Fe4 Ni7 Pt3 (space group No. 123); PBEsol+DMFT; largest lasting moment of a d shell in the paramagnet 2.410 μB; largest instantaneous moment of a d shell 2.698 μB